Simulation summary

* shorted metal-ferroelectric-metal structure of Pca2_1 Hf0.5Zr0.5O2(001) with O-terminated RuO2(100) as top and bottom electrodes, 8 cation planes thick, ordered alloy, rutile RuO2 strained to fit the film, abrupt single-domain model, polarization counted from cubic fluorite, with 1/2 H added for each outermost cation at its top interface, polarized toward the top interface: LDA on r2SCAN+rVV10 geometries (remark: not checked against measurements; an electrode reconstructed; sensitive to spin; sensitive to spin in the reference capacitor; the reference film became distorted at an interface) n-type Schottky barrier shift at the top interface with respect to the stoichiometric case 0.12 eV
* ferroelectric orthorhombic (Pca2_1) Hf0.5Zr0.5O2(111) sandwiched between short-circuited Pt(111) electrodes, 6 cation planes thick, ordered alloy, fcc Pt strained to fit the film, abrupt single-domain model, polarization counted from cubic fluorite, with Ta in place of all the outermost cations and 1/2 O added for each outermost cation at its top interface, polarized toward the top interface: TASK on r2SCAN+rVV10 geometries (remark: not checked against measurements; an electrode reconstructed; an electrode reconstructed in the reference capacitor) n-type Schottky barrier shift at the top interface with respect to the stoichiometric case -0.46 eV
* a shorted capacitor of polar (Pca21) Hf0.5Zr0.5O2 (001) between Ta-ended TaN(111) electrodes, 8 cation planes thick, ordered alloy, rock-salt TaN strained to fit the film, abrupt single-domain model, polarization counted from cubic fluorite, with 1/2 O removed and 1/2 F added for each outermost cation at its top interface, polarized toward the top interface: r2SCAN+rVV10 (remark: not checked against measurements; an electrode reconstructed; an electrode reconstructed in the reference capacitor) n-type Schottky barrier shift at the top interface with respect to the stoichiometric case -0.28 eV
* hexagonal wurtzite Al0.67Sc0.33N(0001) slab between the Ti-terminated (111) surfaces of two TiN electrodes shorted together, 8 cation planes thick, ordered alloy with zigzag chains of the rarer cation, rock-salt TiN strained to fit the film, abrupt single-domain model, with 1/3 H added for each outermost cation at its top interface, polarized away from the top interface: r2SCAN+rVV10 (remark: not checked against measurements; the electrode is strained by up to 5.6%) n-type Schottky barrier shift at the top interface with respect to the stoichiometric case 0.02 eV
* ferroelectric Pca2_1 Hf0.5Zr0.5O2(111) film sandwiched between Ru(0001) electrodes under short-circuit conditions, 6 cation planes thick, ordered alloy, hcp Ru strained to fit the film, abrupt single-domain model, polarization counted from cubic fluorite, with Sn in place of all the outermost cations at its top interface, polarized toward the top interface: r2SCAN+rVV10 (remark: not checked against measurements) n-type Schottky barrier shift at the top interface with respect to the stoichiometric case 0.10 eV
* a shorted capacitor of polar (Pca21) ZrO2 (111) between Ru(0001) electrodes, 6 cation planes thick, hcp Ru strained to fit the film, abrupt single-domain model, polarization counted from cubic fluorite, with 1/2 O removed for each outermost cation at its top interface, polarized away from the top interface: r2SCAN+rVV10 (remark: not checked against measurements) n-type Schottky barrier shift at the top interface with respect to the stoichiometric case -0.20 eV
* ferroelectric Pca2_1 Hf0.5Zr0.5O2(001) film sandwiched between Mo(110) electrodes under short-circuit conditions, 8 cation planes thick, ordered alloy, bcc Mo strained to fit the film, abrupt single-domain model, polarization counted from cubic fluorite, with 1/2 N added for each outermost cation at its top interface, polarized toward the top interface: r2SCAN+rVV10 (remark: not checked against measurements) n-type Schottky barrier shift at the top interface with respect to the stoichiometric case 0.22 eV
* shorted metal-ferroelectric-metal structure of Pca2_1 Hf0.5Zr0.5O2(001) with O-terminated IrO2(100) as top and bottom electrodes, 8 cation planes thick, ordered alloy, rutile IrO2 strained to fit the film, abrupt single-domain model, polarization counted from cubic fluorite, with 1/2 O added for each outermost cation at its top interface, polarized toward the top interface, reached by spontaneous reversal from the opposite polarity: r2SCAN+rVV10 (remark: not checked against measurements; the reference film became distorted at an interface) shift of the top interface's electron barrier from the stoichiometric interface's (with the stoichiometric capacitor polarized the opposite way) -0.90 eV
* ferroelectric Pca2_1 Hf0.5Zr0.5O2(001) film sandwiched between W(110) electrodes under short-circuit conditions, 8 cation planes thick, ordered alloy, bcc W strained to fit the film, abrupt single-domain model, polarization counted from cubic fluorite, with 1/2 O removed and 1/2 F added for each outermost cation at its top interface, polarized toward the top interface: TASK on r2SCAN+rVV10 geometries (remark: not checked against measurements) n-type Schottky barrier shift at the top interface with respect to the stoichiometric case -0.11 eV
* shorted metal-ferroelectric-metal structure of Pca2_1 HfO2(001) with Ti-terminated TiN(111) as top and bottom electrodes, 8 cation planes thick, rock-salt TiN strained to fit the film, abrupt single-domain model, polarization counted from cubic fluorite, with 1/2 O removed and 1/2 F added for each outermost cation at its top interface, polarized away from the top interface: LDA on r2SCAN+rVV10 geometries (remark: not checked against measurements) n-type Schottky barrier shift at the top interface with respect to the stoichiometric case 0.17 eV
* a shorted capacitor of polar (Pca21) Hf0.5Zr0.5O2 (001) between Si-ended CoSi2(001) electrodes, 8 cation planes thick, ordered alloy, fluorite-type CoSi2 strained to fit the film, abrupt single-domain model, polarization counted from cubic fluorite, with 1 O added for each outermost cation at its top interface, polarized away from the top interface: PBEsol on r2SCAN+rVV10 geometries (remark: not checked against measurements; the electrode is strained by up to 5.1%) n-type Schottky barrier shift at the top interface with respect to the stoichiometric case -0.11 eV
* ferroelectric Pca2_1 HfO2(111) film sandwiched between Ru(0001) electrodes under short-circuit conditions, 6 cation planes thick, hcp Ru strained to fit the film, abrupt single-domain model, polarization counted from cubic fluorite, with 1/2 O removed and 1/2 N added for each outermost cation at its top interface, polarized toward the top interface: RPBE on r2SCAN+rVV10 geometries (remark: not checked against measurements) n-type Schottky barrier shift at the top interface with respect to the stoichiometric case -0.36 eV
* tetragonal BaTiO3(001) thin film (space group P4mm) with platinum (001) top and bottom electrodes shorted together, 17 cation planes thick, ending in BaO, fcc Pt strained to fit the film, abrupt single-domain model, with Sr in place of all the outermost cations at its top interface, polarized toward the top interface: TASK on r2SCAN+rVV10 geometries (remark: not checked against measurements) n-type Schottky barrier shift at the top interface with respect to the stoichiometric case -0.52 eV
* shorted metal-ferroelectric-metal structure of Pca2_1 Hf0.5Zr0.5O2(001) with N-terminated TiN(111) as top and bottom electrodes, 8 cation planes thick, ordered alloy, rock-salt TiN strained to fit the film, abrupt single-domain model, polarization counted from cubic fluorite, with 1/2 O added and 1/2 H added for each outermost cation at its top interface, polarized away from the top interface: TASK on r2SCAN+rVV10 geometries (remark: not checked against measurements; an electrode reconstructed; an electrode reconstructed in the reference capacitor) n-type Schottky barrier shift at the top interface with respect to the stoichiometric case 0.59 eV
* ferroelectric Pca2_1 HfO2(001) film sandwiched between W(110) electrodes under short-circuit conditions, 8 cation planes thick, bcc W strained to fit the film, abrupt single-domain model, polarization counted from cubic fluorite, with 1 O added for each outermost cation at its top interface, polarized away from the top interface: r2SCAN+rVV10 (remark: not checked against measurements) n-type Schottky barrier shift at the top interface with respect to the stoichiometric case 0.26 eV
* ferroelectric Pca2_1 ZrO2(001) film sandwiched between W(110) electrodes under short-circuit conditions, 8 cation planes thick, bcc W strained to fit the film, abrupt single-domain model, polarization counted from cubic fluorite, with 1/2 O removed and 1/2 N added for each outermost cation at its top interface, polarized away from the top interface: r2SCAN+rVV10 (remark: not checked against measurements) n-type Schottky barrier shift at the top interface with respect to the stoichiometric case -0.12 eV
* hexagonal wurtzite AlN(0001) slab between the Ti-terminated (111) surfaces of two TiN electrodes shorted together, 8 cation planes thick, rock-salt TiN strained to fit the film, abrupt single-domain model, with 1/3 N added for each outermost cation at its top interface, polarized toward the top interface: LDA on r2SCAN+rVV10 geometries (remark: not checked against measurements; sensitive to spin in the reference capacitor) n-type Schottky barrier shift at the top interface with respect to the stoichiometric case 0.52 eV